transition-state theory on rev-vdW-DF2//r2SCAN+rVV10 predicts that tricarbonyl(trimethylenemethane)ruthenium adsorbed on a full inhibitor layer of aniline (bound by aniline → C6H6N* + ½ H2; 5.4 per nm²) on pristine Cu(111) (at a gas pressure of 10 Pa, in a 1.48 nm² simulation cell) (remark: not checked against measurements; with estimated vibrations) has a log10(θ) at adsorption-desorption equilibrium for the intact molecule, 250 °C, reactions ignored of -11.5. RPBE//rev-vdW-DF2 predicts that the reaction Al(N(CH3)2)2* + TaBr5* → Al(N(CH3)2)2Br* + TaBr4* on Al-terminated Al3Ta(110) (remark: this method puts whole depositions too far uphill) has a reaction energy E<sub>rxn</sub>, non-interacting separate adsorbates of -1.51 eV. transition-state theory on rev-vdW-DF2//r2SCAN+rVV10 predicts that MoCl5 adsorbed on a full inhibitor layer of 3-hexyne (bound by hexyne + H* → C6H11*; 2.7 per nm²) on amorphous MoO<sub>3</sub> surface bearing 4.1 OH groups per square nanometer, a model of the native oxide on Mo metal (at a gas pressure of 10 Pa, in a 1.46 nm² simulation cell) (remark: not checked against measurements; one patch of a glass that a learned potential made; with estimated vibrations) has a log10(θ) at adsorption-desorption equilibrium for the intact molecule, 400 °C, reactions ignored of -10.1. HSE06 on r2SCAN geometries gives a Ga atom (neighbours O at 1.83, 1.88, 2.03 and 2.14 Å; nearest metal In at 3.02 Å; 1.83 Å from the defect) at an O vacancy (charge +1; the missing O was bonded to 2 In and 1 Ga; nearest metals Ga at 1.8 Å, In at 2.0 Å, In at 2.9 Å, In at 3.3 Å and Zn at 3.3 Å) in amorphous In-Ga-Zn-O (In:Ga:Zn = 3:1:1) (remark: not checked against measurements; a learned potential made the glass; this method's Ga and In couplings were 30 to 70% too small in two measured radicals; the isotropic part lacks core polarization; this form is never the stable one in HSE06) a ⁶⁹Ga isotropic hyperfine coupling constant of 1017 MHz, a ⁶⁹Ga principal hyperfine coupling (smallest in magnitude) of 979 MHz, a ⁶⁹Ga HFC tensor principal value of intermediate magnitude of 982 MHz and a principal value of A(⁶⁹Ga) with the largest magnitude of 1091 MHz. HSE predicts that Ag on Hf's site in monoclinic HfO2 (space group P21/c) (in its lowest form at each charge) (remark: the supercell may bias an open shell's anisotropy; not checked against measurements) has a formation enthalpy change ΔH<sub>f</sub> of the defect (q = -2, E<sub>F</sub> = E<sub>VBM</sub>) at -1.5% hydrostatic volumetric strain of 146 meV, a formation enthalpy change ΔH<sub>f</sub> of the defect (q = -2, E<sub>F</sub> = E<sub>VBM</sub>) at +1.5% hydrostatic volumetric strain of -137 meV, a strain-induced shift in formation energy under -2% in-plane biaxial strain on (001), q = -2, E<sub>F</sub> = E<sub>VBM</sub> of 525 meV, a strain-induced shift in formation energy under +2% in-plane biaxial strain on (001), q = -2, E<sub>F</sub> = E<sub>VBM</sub> of -444 meV, a change in defect formation energy at -1% strain under uniaxial stress along [100], charge state -2, Fermi level at the VBM of 93 meV and a change in defect formation energy at +1% strain under uniaxial stress along [100], charge state -2, Fermi level at the VBM of -102 meV. HSE06 on r2SCAN geometries gives slip by 1/6[11-2] on (111) in Ge (space group Fd-3m) (in the glide set, under 3% tensile strain along the plane's normal, counting the work against that constant stress) (remark: not checked against measurements; the cell has little or no gap) a γ<sub>usf</sub> with in-plane atomic positions held fixed and relaxation along the plane normal of 1567 mJ/m² and a generalised stacking fault energy at complete slip, with relaxation restricted to the normal direction of 49.7 mJ/m². harmonic transition-state theory on optB88-vdW//rev-vdW-DF2 predicts that CF<sub>2</sub>O(ads) → CF<sub>2</sub>(ads) + O(ads) on the Ir(111) surface (remark: the same calculation in rev-vdW-DF2 missed its lab check on barriers) has a log10 k<sub>f</sub>(200 °C) in s⁻¹ of 5.2, a log10 k<sub>f</sub>(300 °C) in s⁻¹ of 6.6, a log10 k<sub>f</sub>(400 °C) in s⁻¹ of 7.6, a log10 of the backward rate constant in site⁻¹ s⁻¹ at 300 °C and unit coverages of 6.3 and a reactive sticking coefficient at 300 °C (log10) of -6.9. rev-vdW-DF2 gives Cp/Al<sub>3</sub>Sc(111) (Al/Sc-terminated) (lateral cell area: 1.16 nm²) a work function for an areal density of 0.9 adsorbates per nm² of 4.12 eV, an average Bader charge per adsorbate at a coverage of 0.9 nm⁻² of -0.59 e, a work function for an areal density of 1.7 adsorbates per nm² of 3.99 eV, an average Bader charge per adsorbate at a coverage of 1.7 nm⁻² of -0.61 e, a work function for an areal density of 2.6 adsorbates per nm² of 4.00 eV and an average Bader charge per adsorbate at a coverage of 2.6 nm⁻² of -0.61 e. ωB97M-V/C-PCM//B3LYP-D4 predicts that H<sub>2</sub>PO<sub>4</sub>⁻-mediated hydrolysis of the Si–O linkage in the SiO<sub>2</sub> model compound Si(OH)<sub>2</sub>F-OSiH<sub>3</sub> under aqueous conditions (with 3 extra explicit water molecules and 1 M etchant, via an associative route) (remark: this method missed its lab check) has an activation free energy at 25 °C (largest rise from the reactants or any earlier minimum) of 54.9 kJ/mol and a common logarithm of the transition-state theory (TST) rate per bond per second in 1 molar etchant at 25 °C of 3.2. r2SCAN ΔSCF on r2SCAN+rVV10 geometries gives a C atom (in C2H6N; bonded to 3 H and N; one of 2 alike) of the adsorbed product of the step SiMe3(NMe2) → SiMe3* + NMe2* on bare α-Al2O3(0001) (coverage 0.73 per nm²) (remark: its lab check passed, but had no case like this; the product may have lower forms) a C 1s BE (vs. E<sub>vac</sub> of the adsorbate-free surface, one-point calibration to experiment) of 289.28 eV. optB88-vdW//rev-vdW-DF2 predicts that CH<sub>3</sub>CH(CH)NC(CH<sub>3</sub>)NCH(CH<sub>3</sub>)CH<sub>3</sub>_ads on cobalt (0001) (remark: the same calculation in rev-vdW-DF2 missed its lab check) has an E<sub>f</sub> [CH<sub>4</sub>(g)/NH<sub>3</sub>(g)/H<sub>2</sub>(g) reference] of 6.12 eV. r2SCAN+rVV10 gives a 180° wall with an (100) wall plane in the polar o-phase (Pca2_1) of ZrO<sub>2</sub> (with the tetragonal pattern reversed and the polar layers in register, at -3% biaxial strain across the polar axis) (remark: not checked against measurements) a domain-wall energy of 86.6 mJ/m², a wall-migration energy barrier for a single step of the entire wall, with O moving across the cation plane of 51.7 mJ/m², a field that removes the barrier for the whole wall to move at 0 K (with oxygen crossing the cation plane) of 4.9 MV/cm, a wall polarization change ΔP, with oxygen crossing the cation layer of 126.8 μC/cm2 and an expansion normal to the domain wall of -6 pm. HSE gives interstitial oxygen in amorphous indium gallium zinc oxide (In:Ga:Zn = 1:4:1) (site with a peroxide configuration at q = 0, O–Ga bonds of 1.92 and 1.95 Å on one O, O–Zn of 2.07 Å and O–In of 2.25 Å on the other) (remark: a learned potential made the glass; not checked against measurements, and a related check on crystals missed; the RPA puts such levels lower in energy; one site in one model) a (−2/0) defect level below the bottom of the conduction band of 1.37 eV. HSE gives polar orthorhombic (space group No. 29) Hf<sub>0.5</sub>Zr<sub>0.5</sub>O<sub>2</sub> co-substituted with Al (6.25% of cation sites) and Sc (6.25% of cation sites) plus compensating O-site vacancies (3.12% of O sites) (fully relaxed, one Hf<sub>14</sub>Zr<sub>14</sub>Al<sub>2</sub>Sc<sub>2</sub>O<sub>62</sub> special quasirandom structure (SQS), single-domain, x_1 along the long axis and x_3 along P, with P referenced to fluorite) (remark: not checked against measurements; a more distorted form of the stress-free polar phase is lower) a C11 of 313 GPa, a C22 of 387 GPa, a C33 of 387 GPa, a C23 of 126 GPa, a C13 of 95 GPa and a C12 of 129 GPa. optB88-vdW//rev-vdW-DF2 predicts that adsorbed cyclo-CCCH(O)CHCHCH on the (110) surface of molybdenum (remark: the same calculation in rev-vdW-DF2 missed its lab check) has an E<sub>f</sub> [H<sub>2</sub>O(g)/CH<sub>4</sub>(g)/H<sub>2</sub>(g) reference] of 4.97 eV. HSE06 ΔSCF predicts that an O atom (bonded to 2 Si at 1.60 to 1.67 Å with an angle of 151°; 4.0 Å from the defect's centre; 0.9 Å into the amorphous SiO2 from the interface) at interstitial H (charge -1; 3.0 Å into the Si from the interface) in a stack of SiO<sub>2</sub> layer on the (111) surface of silicon (remark: atoms' shifts narrowly missed their lab check; one small model of the interface) has a change in the same atom's O 1s binding energy on introducing the defect of -0.56 eV. PBE0-D3(BJ)//ωB97X-D3(BJ) predicts that the gas-phase silylation PtCl2(CO)2 + Si2H6 → Pt(SiH3)Cl(CO)2 + SiH3Cl (remark: not checked against measurements) has a ΔH<sub>rxn</sub> at 298 K of -101.5 kJ/mol. r2SCAN on r2SCAN+rVV10 geometries gives a free-standing HfO<sub>2</sub> slab (parent phase: polar orthorhombic Pca21, orientation: (001), cation layers: 6) (P along [001], 1×2 supercell, 2 each of OH⁻ on the (+) polar surface and H⁺ on the (−) polar surface, Hf-site doping with 1 Ba plus 1 O vacancy per 52 Å² supercell, Ba in cation layer 1 counted from the (−) surface) (remark: the same calculation in r2SCAN+rVV10 missed its lab check; the doped film is only metastable with the dopants in the middle; includes a lasting rearrangement of the host with the dopants in the middle) a segregation energy from the film's middle (negative if favorable) of -2.824 eV per Ba. r2SCAN+rVV10//rev-vdW-DF2 gives the reaction SiCl3N(C(CH3)(NCH(CH3)2))(CH(CH3)2)* → SiCl2N(C(CH3)(NCH(CH3)2))(CH(CH3)2)* + Cl* on Ni/Si-terminated NiSi(111) (remark: the same calculation in rev-vdW-DF2 missed its lab check) an E<sub>a</sub>,app (from the gas-phase reactant) of -0.65 eV. r²SCAN gives an O atom (bonded to 1 Ga and 3 Zn; 2.68 Å from the defect) at an O vacancy (charge 0; the missing O was bonded to 1 Ga and 2 Zn; nearest metals Zn at 1.4 Å, Ga at 1.5 Å, Zn at 2.2 Å, Ga at 3.2 Å and Ga at 3.5 Å) in amorphous GaZnO_x (Ga/Zn = 1/2) (remark: not checked against measurements; a learned potential made the glass; with the core hole its sign may differ) an O 1s binding energy shift in the initial-state approximation, relative to the O mean in the pristine film of 0.22 eV and an initial-state chemical shift of the O 1s XPS binding energy from the same atom's defect-free value of 0.21 eV. PBEsol ΔSCF on r2SCAN geometries predicts that a F atom occupying an O lattice site complexed with a C atom occupying an O lattice site in bixbyite diindium trioxide (charge +1, atom: F with 4 In at 2.17 to 2.57 Å and 3 O at 2.73 to 2.80 Å, part of the defect) (remark: such values missed their lab check, which had only other elements) has a F 1s XPS chemical shift vs. F on the O site (q = +1) of -0.53 eV. rev-vdW-DF2 predicts that the decomposition of adsorbed MoN(CO) to adsorbed MoN and CO over the Mo/N-terminated (001) surface of β-Mo<sub>2</sub>N (remark: the saddle is mainly another motion than the bond's breaking) has a Mo-C bond length in the transition state (breaking bond) of 3.27 Å, an absolute value of the transition-state imaginary frequency, frozen slab of 73 1/cm, a net Bader charge of the adsorbate at the transition state of -1.02 e and a ZPE correction to the forward barrier of -0.01 eV. RPBE on r2SCAN geometries gives Zn diffusion by exchange with a vacancy in titanium(IV) carbide (space group Fm-3m, no. 225) (C sublattice, paired with V_C, rich limits at the elemental references or the onset of spontaneous vacancy formation, other compounds not considered) (remark: the same calculation in r2SCAN missed its lab check; diffusion in real samples may be far faster) an activation energy of diffusion with equilibrium vacancies, Ti-rich of 2.51 eV and an activation energy of diffusion with equilibrium vacancies, C-rich of 3.01 eV. ωB97M-V//ωB97X-D3(BJ) gives the gas-phase reaction WI<sub>6</sub>⁻ → WI<sub>5</sub>⁻ + I (remark: not checked against measurements; far from the other functionals) a reaction energy for dissociation at 0 K of 0.90 eV. transition-state theory on HSE06-D3(BJ)//r2SCAN+rVV10 gives the etch step (*Si)3Si(OH) + H2O(g) → (*Si)2Si(OH)2 + *SiH (H2O breaking the Si-Si back bond) on Si(111) with a single hydrogen atom chemisorbed on each first-layer silicon atom (1.15 nm² slab model) (remark: r2SCAN+rVV10 missed its lab check on barriers) a log10 of the reaction rate per free site in s⁻¹ from the gas phase at 1 Torr and 25 °C of -24.6, a log10 of the reaction rate per free site in s⁻¹ from the gas phase at 1 Torr and 250 °C of -13.2, a log10 of the reaction rate per free site in s⁻¹ from the gas phase at 1 Torr and 600 °C of -7.0, a log10 of the forward rate constant (s⁻¹) at 25 °C, starting from the adsorbed reactant of -21.2, a log10 of the forward rate constant (s⁻¹) at 250 °C, starting from the adsorbed reactant of -7.1 and a log10 of the forward rate constant (s⁻¹) at 600 °C, starting from the adsorbed reactant of 0.4. rev-vdW-DF2 predicts that *CH<sub>3</sub> + *O → *CH<sub>2</sub> + *OH on Ru(0001) (remark: not checked against measurements) has a reaction energy E<sub>rxn</sub>, non-interacting separate adsorbates of 0.54 eV. HSE gives a-InGaZnO (In:Ga:Zn = 2:1:2) with one O atom replaced by F (O site originally coordinated by Zn (2.01 Å) and three In (2.08, 2.19, 2.24 Å), E<sub>F</sub> at the CBM, referenced to ½F<sub>2</sub> and ½O<sub>2</sub>) (remark: a learned potential made the glass; not checked against measurements; one site in one model) a defect formation energy, q = +1 of -0.56 eV. PBEsol on r2SCAN geometries gives Ag substituting for Ta in amorphous TaB<sub>2</sub> (avg. over sites) (remark: not checked against measurements; a learned potential made the glass) a site-substitution energy against elemental bulk Ag and Ta of 3.27 eV. optB88-vdW//rev-vdW-DF2 predicts that the loss of one F atom from adsorbed AlH<sub>2</sub>F to the Al/Rh-terminated RhAl(110) surface, leaving AlH<sub>2</sub>* and F* (remark: the same calculation in rev-vdW-DF2 missed its lab check; the saddle has no imaginary mode on a rigid slab) has a forward activation barrier from the adsorbed reactant of 1.27 eV and an E<sub>a</sub>,app (from the gas-phase reactant) of -1.59 eV. PBE0-D3(BJ)/SMD//B3LYP-D4 predicts that F⁻ attack on a GeCl<sub>2</sub>(OH)-OGeH<sub>3</sub> cluster representing GeO<sub>2</sub> with Ge–O bond rupture in aqueous medium (with 3 extra explicit water molecules and 1 M etchant, via an associative route) (remark: this method missed its lab check) has an activation free energy at 25 °C (largest rise from the reactants or any earlier minimum) of 37.5 kJ/mol and a common logarithm of the transition-state theory (TST) rate per bond per second in 1 molar etchant at 25 °C of 6.2. B3LYP-D4/C-PCM gives aqueous Ge(OH)3-F (before any attack on the bond shown by the dash) a Ge–F_LG distance (LG: leaving group) of 1.766 Å. scalar-relativistic r2SCAN gives a pair of neutral Cl and Tc atoms in vacuum (lowest state found, positive when the dipole vector (− to +) points toward Tc) a dipole moment with the atoms 0.25 Å apart of -0.97 D, a dipole moment with the atoms 0.3 Å apart of -1.23 D, a dipole moment with the atoms 0.35 Å apart of -1.91 D, a dipole moment with the atoms 0.4 Å apart of -1.59 D, a dipole moment with the atoms 0.45 Å apart of -1.51 D and a dipole moment with the atoms 0.5 Å apart of -1.66 D.